[HSEsol] Cu5Sn [R32]: volume per atom = 13.1 Å³ per atom